Calculated properties

formula	space group	system	method	remark	result
tetragonal HfTaSi	P4/nmm	(100) face, 7.6 Å thick film	DFT-r2SCAN	-	mean NN distance 2.688 Å; slab thickness d between the centres of the outermost atoms 5.818 Å; minimum distance between any two atoms 2.665 Å
monoclinic Sb₆S₃Se₂Te₄	Cm	nanosheet, 2 ML	HSE06+D3	-	mean NN distance 2.796 Å; distance between the outermost atomic planes 17.41 Å; mean interlayer distance 10.06 Å
Mg2Au4CuSn	R-3m	(10-10) surface, 6.6 Å film	DFT-r2SCAN	-	mean NN distance 2.687 Å; slab thickness d between the centres of the outermost atoms 5.436 Å; minimum distance between any two atoms 2.542 Å
tetragonal Mg₃Ir₂Ag	P4/mmm	(110) face, 11.2 Å thick film	DFT-r2SCAN	-	mean NN distance 2.675 Å; slab thickness d between the centres of the outermost atoms 9.238 Å; minimum distance between any two atoms 2.620 Å
trirutile ZnTa₂O₆	-	(100) face, 7.1 Å thick film	DFT-HSE06	-	mean NN distance 1.892 Å; slab thickness d between the centres of the outermost atoms 6.881 Å; minimum distance between any two atoms 1.829 Å
tetragonal Au₅Ag₂Cu	I4/mmm	(100) face, 4.0 Å thick film	DFT-r2SCAN	-	mean NN distance 2.759 Å; slab thickness d between the centres of the outermost atoms 2.254 Å; minimum distance between any two atoms 2.659 Å
tetragonal BaIr₂As₂	I4/mmm	(100) face, 4.0 Å thick film	DFT-r2SCAN	-	mean NN distance 2.556 Å; slab thickness d between the centres of the outermost atoms 3.424 Å; minimum distance between any two atoms 2.355 Å
hexagonal Cr₃Fe₃GeAs₂	P-62m	(10-10) face, 15.3 Å thick film	DFT-PBEsol	-	mean NN distance 2.344 Å; slab thickness d between the centres of the outermost atoms 14.07 Å; minimum distance between any two atoms 2.254 Å
monoclinic RbGeF₂Cl	P2₁/m	(010) face, 18.0 Å thick film	DFT-HSE06	-	mean NN distance 2.142 Å; slab thickness d between the centres of the outermost atoms 18.20 Å; minimum distance between any two atoms 1.807 Å
Co2Cu5	I4/mmm	(101) surface, 10.0 Å film	DFT-r2SCAN	-	mean NN distance 2.440 Å; slab thickness d between the centres of the outermost atoms 9.475 Å; minimum distance between any two atoms 2.326 Å
cubic SnPtGe	F-43m	(110) face, 8.8 Å thick film	DFT-r2SCAN	-	mean NN distance 2.626 Å; slab thickness d between the centres of the outermost atoms 6.941 Å; minimum distance between any two atoms 2.489 Å
trigonal MgYNi₂Ga₂	P-3m1	(11-20) face, 8.3 Å thick film	DFT-r2SCAN	-	mean NN distance 2.511 Å; slab thickness d between the centres of the outermost atoms 6.506 Å; minimum distance between any two atoms 2.335 Å
beta-RbCrCl3	C2/m	(100) surface, 6.0 Å film	DFT-HSE06	not the ground state	mean NN distance 2.584 Å; slab thickness d between the centres of the outermost atoms 4.010 Å; minimum distance between any two atoms 2.375 Å
orthorhombic Sc₂HfNiCu₂Al₃	Amm2	(010) face, 6.0 Å thick film	DFT-r2SCAN	-	mean NN distance 2.548 Å; slab thickness d between the centres of the outermost atoms 4.660 Å; minimum distance between any two atoms 2.426 Å
orthorhombic La₃As₂S	Immm	(100) face, 8.5 Å thick film	DFT-r2SCAN	-	mean NN distance 2.906 Å; slab thickness d between the centres of the outermost atoms 6.521 Å; minimum distance between any two atoms 2.866 Å
orthorhombic Cd₃S₂Te	Imm2	(100) face, 6.4 Å thick film	DFT-HSE06	-	mean NN distance 2.541 Å; slab thickness d between the centres of the outermost atoms 4.977 Å; minimum distance between any two atoms 2.463 Å
trigonal RaPbTeO₆	P312	(11-20) face, 8.3 Å thick film	DFT-HSE06	-	mean NN distance 1.991 Å; slab thickness d between the centres of the outermost atoms 7.757 Å; minimum distance between any two atoms 1.795 Å
monoclinic Ag₃Al₅	Cm	(010) face, 5.8 Å thick film	DFT-r2SCAN	-	mean NN distance 2.662 Å; slab thickness d between the centres of the outermost atoms 4.418 Å; minimum distance between any two atoms 2.610 Å
Al2PAs	Pmn21	(100) surface, 5.9 Å film	DFT-HSE06	-	mean NN distance 2.354 Å; slab thickness d between the centres of the outermost atoms 4.436 Å; minimum distance between any two atoms 2.298 Å
monoclinic ordered LiBr₀.₅I₀.₅	Cm	(010) face, 6.5 Å thick film	DFT-HSE06	-	mean NN distance 2.520 Å; slab thickness d between the centres of the outermost atoms 4.659 Å; minimum distance between any two atoms 2.422 Å
tetragonal ZrNbN	P4/nmm	(100) face, 6.6 Å thick film	DFT-r2SCAN	-	mean NN distance 2.137 Å; slab thickness d between the centres of the outermost atoms 5.064 Å; minimum distance between any two atoms 1.996 Å
In5P2Sb3	Immm	(010) surface, 8.7 Å film	DFT-r2SCAN	-	mean NN distance 2.810 Å; slab thickness d between the centres of the outermost atoms 6.031 Å; minimum distance between any two atoms 2.670 Å
rhombohedral YRhAl₄Ge₂	R-3m	(11-20) face, 8.2 Å thick film	DFT-r2SCAN	-	mean NN distance 2.530 Å; slab thickness d between the centres of the outermost atoms 6.524 Å; minimum distance between any two atoms 2.421 Å
tetragonal UPd₂Ge₂	I4/mmm	(100) face, 4.1 Å thick film	DFT-PBEsol	not the ground state	mean NN distance 2.572 Å; slab thickness d between the centres of the outermost atoms 2.732 Å; minimum distance between any two atoms 2.467 Å
trigonal Ti₂V₄W₃	P-3m1	(10-10) face, 11.3 Å thick film	DFT-r2SCAN	-	mean NN distance 2.575 Å; slab thickness d between the centres of the outermost atoms 10.17 Å; minimum distance between any two atoms 2.438 Å
MgSbSe2Br	C2/m	(010) surface, 7.9 Å film	DFT-HSE06	-	mean NN distance 2.559 Å; slab thickness d between the centres of the outermost atoms 6.620 Å; minimum distance between any two atoms 2.448 Å
monoclinic ZrTiMo₂C₄	C2/m	(010) face, 7.7 Å thick film	DFT-r2SCAN	-	mean NN distance 2.053 Å; slab thickness d between the centres of the outermost atoms 6.279 Å; minimum distance between any two atoms 1.957 Å
rhombohedral BaMgPdAl	R3m	(11-20) face, 6.7 Å thick film	DFT-r2SCAN	-	mean NN distance 2.778 Å; slab thickness d between the centres of the outermost atoms 5.010 Å; minimum distance between any two atoms 2.461 Å
WRh4Pt4	I4/mmm	(001) surface, 5.8 Å film	DFT-r2SCAN	-	mean NN distance 2.659 Å; slab thickness d between the centres of the outermost atoms 3.838 Å; minimum distance between any two atoms 2.589 Å
orthorhombic LiCNS	Pnma	(010) face, 7.3 Å thick film	DFT-HSE06	-	mean NN distance 1.499 Å; slab thickness d between the centres of the outermost atoms 6.657 Å; minimum distance between any two atoms 1.168 Å
Ag₅Al₃	-	(100)-oriented slab, t_film ≈ 9 Å, surface ∥ parent {103}_tet, Au replacing the outermost Ag	DFT-PBEsol	-	mean NN distance 2.652 Å; distance between the outermost atomic planes 8.277 Å; separation between a replacement atom and the closest atom in the rest of the thin film 2.570 Å
Sc3Rh2In3	P-62m	(10-10) surface, 6.4 Å film	DFT-r2SCAN	-	mean NN distance 2.673 Å; slab thickness d between the centres of the outermost atoms 5.083 Å; minimum distance between any two atoms 2.575 Å